Simulation summary

| Crystal | Symmetry | Case | Method | Remark | Result |
|---|---|---|---|---|---|
| HfZrO4 (HZO) | Pc | sulfur substituting for oxygen, O site, CN = 2 Hf + 1 Zr, ⟨d⟩ = 2.11 Å, M = 1 μB (q = +1) and 0 μB (q = 0) | HSE | one charge is never the lowest (negative U) | offset ΔQ of the potential energy curve minima for charge states +1 and 0 2.75 amu^½ Å; maximum atomic displacement between charge states +1 and 0 0.26 Å |
| amorphous Al2O3 film on amorphous In3GaZn2O8 | - | added N atom (bonded to 1 Al at 1.80 Å, 1 Ga at 1.91 Å and 1 In at 2.10 Å; 0.1 Å into the amorphous In3GaZn2O8 from the interface) at an O vacancy with added N (charge -1; 0.1 Å into the amorphous In3GaZn2O8 from the interface) in a stack | r²SCAN ΔSCF on HSE06 geometries | atoms' shifts narrowly missed their lab check; one small model of the interface | N 1s core-level binding energy referenced to the a-In3GaZn2O8 VBM (calibrated against one experimental line) 394.18 eV |
| a-In-Zn-O (cation ratio In:Zn = 5:1) | - | O atom (bonded to 4 In; 2.86 Å from the defect) at interstitial H (charge -1; as a hydroxyl; nearest metals Zn at 2.4 Å, In at 2.6 Å, In at 2.6 Å, In at 2.7 Å and In at 2.9 Å) | LAK on r²SCAN geometries | such values missed their lab check; a learned potential made the glass; metals trap two of the electrons, and in HSE06 such forms are almost never as stable as charge +1; includes a lasting rearrangement of the glass | ¹⁷O quadrupole coupling C_Q (eQV_zz/h) -2.30 MHz |
| Ge–Ge bond cleavage by water in the Ge cluster model GeH2(GeH3)-GeH3 in the aqueous phase | - | 2 additional explicit water molecules, pure water, direct pathway without an adduct | ωB97M-V/SMD//B3LYP-D4 | this method missed its lab check | reactant-complex free energy at 25 °C, referenced to the free reactants 22.3 kJ mol⁻¹; Gibbs free energy of TS1 (Ge–O formation, Ge–Ge cleavage and H transfer) relative to the separated reactants at 25 °C 175.5 kJ mol⁻¹; G_rel of the intermediate after bond scission and attachment of a new group to the center (25 °C, reference: separated reactants) 170.8 kJ mol⁻¹; Gibbs free energy of the product complex relative to the separated reactants at 25 °C 40.4 kJ mol⁻¹ |